{"formula": "W", "case": "vanadium–vacancy pair moving on the tungsten sublattice", "xc": "r²SCAN", "energy barrier for three-dimensional migration [eV]": 1.99, "highest transition-state energy among solute hops [eV]": 1.64, "activation energy for diffusion (Ea) [eV]": 5.71, "monovacancy formation energy [eV]": 3.67, "solute-vacancy binding energy (positive when binding is favorable) [eV]": -0.05}